Calculated properties

| crystal | space group | case | theory | remark | isotropic ¹⁷⁷Hf hyperfine coupling a [MHz] | axial ¹⁷⁷Hf hyperfine coupling b (A∥ = a + 2b) [MHz] |
|---|---|---|---|---|---|---|
| HfO2 | Pca21 | interstitial H, charge 0, spin 1/2, about C1 symmetry, nucleus: Hf with 7 O at 2.04 to 2.32 Å and 1 H at 2.30 Å, 2.3 Å from the atom with the most spin | DD-PBE0 on HSE06 geometries | hardly checked against measurements for such a metal; this charge is never the stable one; the electron may be partly the host's own; the orbital term is left out, and may be large; the isotropic part lacks core polarization | -8.32 | 2.58 |